{"formula": "gaseous MoEtCl4", "case": "name: tetrachloro(ethyl)molybdenum", "xc": "ωB97X-D3(BJ)", "lowest Hirshfeld spin population on a single Cl atom": 0.00, "highest Hirshfeld-partitioned spin population at a single Cl center": 0.07}
{"formula": "amorphous mixed oxide of indium, gallium and zinc in the atomic proportions 10:1:1", "case": "O atom (bonded to 2 In and 1 Zn; to 3 In and 1 Zn without the defect; 3.51 Å from the defect) at interstitial H (charge -1; as a hydroxyl; nearest metals In at 2.4 Å, In at 2.5 Å, In at 2.6 Å, In at 2.7 Å and In at 2.9 Å)", "xc": "r²SCAN", "remark": "such values missed their lab check; a learned potential made the glass; the structure isn't a minimum in HSE06; it may ionize in a larger cell; metals trap two of the electrons, and in HSE06 such forms are almost never as stable as charge +1; includes a lasting rearrangement of the glass", "oxygen-17 quadrupolar coupling C_Q [MHz]": 4.87, "asymmetry η_Q of the quadrupole coupling tensor": 0.09}
{"formula": "amorphous SiN:H containing 20 at.% hydrogen (modeled as Si44N62H26)", "case": "reaction Si-N + H2O → Si-OH + H-N of one molecule with one Si-N bond, one typical site with d(Si–N) = 1.71 Å, CN(attacked Si) = 4 N, CN(leaving N) = 3 Si, ∠Si–N–Si = 111° and 131° to this bond, evaluated in the reactant complex", "xc": "r²SCAN+rVV10", "remark": "the glass is a bond-switching model", "Bader atomic charge Q of the attacked silicon centre [e]": 3.09, "AIM charge on the departing nitrogen atom [e]": -2.32, "partial charge (Bader) on the molecule's O [e]": -1.28, "net Bader charge on the transferring H [e]": 0.60}
{"formula": "w-Ga0.75Sc0.25N:Al with Al at 25% of cation sites", "case": "stress-free, Ga24Sc12Al12N48 SQS supercell, one configuration", "xc": "r²SCAN+rVV10", "remark": "not checked against measurements", "kt² [%]": 9.7}
{"formula": "Br-loss channel forming Pt(CO)⁻ in DEA to gaseous PtBr(CO)", "xc": "r²SCAN-D4//ωB97X-D3(BJ)", "remark": "not checked against measurements", "0 K thermochemical limit for the reaction [eV]": 1.41}
{"formula": "bixbyite In2O3", "sg": "Ia-3", "case": "F on O's site next to Mg on In's site, charge +1, spin 1/2, on the In site with 6 O at a mean 2.18 Å, about C1 symmetry, nucleus: F with 1 Mg at 2.14 Å and 3 In at 2.23 to 2.42 Å, part of the defect, 3.02 Å from the atom with the most spin", "xc": "HSE06", "remark": "in a test radical the isotropic part was over 25% off the all-electron value", "principal value of A(¹⁹F) with the smallest magnitude [MHz]": 6.79, "¹⁹F principal hyperfine coupling constant (intermediate in magnitude) [MHz]": -9.09, "principal fluorine-19 hyperfine coupling of greatest magnitude [MHz]": -9.21, "core spin-polarization component of the ¹⁹F isotropic HFCC [MHz]": -2.09}
{"formula": "substrate-free Hf0.5Zr0.5O2 film 6 cation layers thick, cut parallel to the (010) plane of the monoclinic P21/c crystal", "case": "1 H2O adsorbed on each side of the slab per 27 Å² cell, alternating Hf and Zr cation planes", "xc": "r²SCAN+rVV10", "remark": "not checked against measurements", "surface stress component parallel to the 5.11 Å lattice vector (positive = tensile) [N/m]": 0.26, "diagonal component of the surface stress tensor perpendicular to the 5.11 Å lattice vector (tension taken as positive) [N/m]": 1.43, "magnitude of the surface stress f_xy (x along the 5.11 Å cell edge) [N/m]": 1.38}
{"formula": "MgO(111) pre-hydroxylated to 13.1 bridging OH/nm², with 3.3 OH/nm² subsequently displaced by Cl", "case": "removal of one surface atom as MgCl2(g), 0.92 nm² supercell", "xc": "HSE06//r²SCAN+rVV10", "remark": "not checked against measurements; an upper bound", "energy of removal at the most favourable site found, using surface ligands where any are needed [eV]": 4.98}
{"formula": "a single Cu adatom at a B step (with a triangular microfacet) of Ir(111)", "xc": "RPBE", "remark": "the same calculation in r2SCAN+rVV10 missed its lab check on barriers", "terrace hopping barrier, upper terrace [eV]": 0.140, "step-edge diffusion barrier (hopping along the step's foot) [eV]": 0.450, "step-descent barrier by hopping, from the upper step edge [eV]": 0.328, "ΔE_ES for the hopping mechanism, E_TS(descent) − E_TS(terrace) [eV]": 0.135}
{"formula": "Si(100)-(2×1):Cl with Cl–Si–Si–Cl dimers", "case": "C atom (bonded to 2 N, and to Si of the surface) of intact adsorbed 1,3-dimethylimidazol-2-ylidene, coverage 0.85 × 10¹⁴ cm⁻²", "xc": "r²SCAN on r²SCAN+rVV10 geometries", "remark": "a bond of the surface opens; less sure, as electrons probably drifted into a level that the hole pulls down", "atoms-in-molecules (AIM) charge on C with the core vacancy present and its charge counted [e]": -0.36, "number of electrons gained by the adsorbate on core-hole formation from Bader analysis, which overestimates the charge transfer": 0.31}
{"formula": "amorphous InWO_x with In/W = 14/1 (atomic ratio)", "xc": "HSE06", "remark": "a learned potential made the glass; not checked against measurements", "In-projected weight of the highest occupied molecular orbital (HOMO) [%]": 5, "W-projected weight of the highest occupied molecular orbital (HOMO) [%]": 0, "O-projected weight of the highest occupied molecular orbital (HOMO) [%]": 95}
{"formula": "pristine ruthenium (0001) substrate", "case": "surface Ru atom (bonded to 9 Ru, and to Hf of the adsorbate; level with the adsorbate-free surface's top heavy atom) beside intact adsorbed HfCp2Cl2, coverage 0.99 × 10¹⁴ cm⁻²", "xc": "PBEsol ΔSCF on r²SCAN+rVV10 geometries", "remark": "its lab check passed, but had no case like this; at best metastable, as a reacted form is lower", "Ru 3d5/2 core-level binding energy relative to E_F (calibrated against one experimental peak) [eV]": 279.46, "ruthenium 3d5/2 core-electron binding energy shift (ΔCEBE) from the same level in the substrate [eV]": -0.53}
{"formula": "OH-terminated amorphous SiO2 (4.1 OH nm⁻²)", "case": "etch step (*O)2SiF2 + CF4(g) → (*O)SiF3 + *OCF3 (CF4 breaking the Si-O back bond; once the site has reacted with 1 HF), central Si with r(Si–F) = 1.57, 1.58 Å and r(Si–O) = 1.60, 1.61 Å before reaction, scissile bond 1.61 Å, A_cell = 1.45 nm²", "xc": "transition-state theory on r²SCAN+rVV10", "remark": "this method missed its lab check on barriers; one patch of a glass that a learned potential made; one site of one small amorphous model; the surface is metastable, as it has a lower form", "common logarithm of the rate in s⁻¹ per empty site for crossing the barrier from the gas at 1 Torr and 25 °C": -42.4, "common logarithm of the rate in s⁻¹ per empty site for crossing the barrier from the gas at 1 Torr and 250 °C": -23.5, "common logarithm of the rate in s⁻¹ per empty site for crossing the barrier from the gas at 1 Torr and 600 °C": -13.2, "common logarithm of the rate coefficient in s⁻¹ for crossing the barrier from the adsorbed state at 25 °C": -37.2, "common logarithm of the rate coefficient in s⁻¹ for crossing the barrier from the adsorbed state at 250 °C": -16.2, "common logarithm of the rate coefficient in s⁻¹ for crossing the barrier from the adsorbed state at 600 °C": -5.1}
{"formula": "bare W(110)", "case": "dicarbonyl(methylcyclopentadienyl)(nitrosyl)molybdenum adsorbed on a full inhibitor layer of aniline (bound by aniline → C6H6N* + ½ H2; 2.0 per nm²), less one molecule per cell,, 1.48 nm² cell", "xc": "optB88-vdW//r²SCAN+rVV10", "remark": "not checked against measurements; the adsorbed molecule has taken so much charge that it has all but reacted", "molecular adsorption energy, E(surface + molecule) − E(surface) − E(molecule) [eV]": -5.44}
{"formula": "low-density amorphous InGaZnO4 (4.75 g/cm³)", "case": "O atom (bonded to 2 In and 2 Zn; 3.20 Å from the defect) at interstitial H (charge -1; as a hydroxyl; nearest metals Zn at 2.5 Å, In at 2.6 Å, Zn at 2.6 Å, In at 3.0 Å and Zn at 3.0 Å)", "xc": "HSE06 on r²SCAN geometries", "remark": "such values missed their lab check; a learned potential made the glass; it may ionize in a larger cell; metals trap two of the electrons, and in HSE06 such forms are almost never as stable as charge +1", "oxygen-17 quadrupolar coupling C_Q [MHz]": 3.04}
{"formula": "amorphous mixed oxide of indium, gallium and zinc in the atomic proportions 4:1:1", "case": "O atom (bonded to 4 In at 2.10 to 2.26 Å), defect-free, melt-quenched sample 2", "xc": "r²SCAN with semicore states", "remark": "such values missed their lab check; a learned potential made the glass", "oxygen-17 quadrupolar coupling C_Q [MHz]": 2.99}